DFT results

The (100) surface of Sc4SiPS2 (I-4m2) (5.2 Å film) was studied in DFT-r2SCAN, where its mean distance to the nearest neighbour equals 2.606 Å, its distance between the film's outermost nuclei equals 3.187 Å and its shortest distance between two atoms equals 2.584 Å.
CuAgZnGeSe₄ (No. 5) was studied in PBE0 (remark: doubtful: it includes the strain energy of another functional's geometry), where its energy of mixing from Ag2ZnGeSe4 and Cu2ZnGeSe4 in the I-42m structure equals 7.350 meV/atom.
Within optB88-vdW, Mg₃Rh₂Cu(110) (No. 123) (8.9-Å-thick slab) is found to have a work function of 3.96 eV.
A neutral Sb vacancy (site 7 of 7) in In3Ga4Sb7 (P1) (28-atom cell, from the pure elements) was studied in DFT-HSE06 (remark: doubtful: it includes the strain energy of another functional's geometry), where its defect formation energy equals 2.86 eV.
Within DFT-PBEsol, V₈Ir(110) (No. 139) (12.6-Å-thick slab) is found to have a calculated band gap of 0.00 eV.
SrIr₂Si₂(100) (No. 139) (4.1-Å-thick slab) was studied in DFT (LDA) (remark: doubtful: it includes the strain energy of another functional's geometry), where its surface energy equals 1.91 J/m².
ZrO₂(010) (No. 12) (11.8-Å-thick slab) was studied in DFT-HSE06, where its ionization potential equals 7.51 eV.
N substituting for O (4-fold site) in La2Ni2O5 (C2/c) (1 in 20) was studied in DFT-HSE06, where its calculated widest gap near the Fermi level equals 0.875 eV, its calculated gap between filled and empty levels equals 0.875 eV, its net spin moment of the cell equals 7 μB and its largest spin moment on one atom equals 1.694 μB.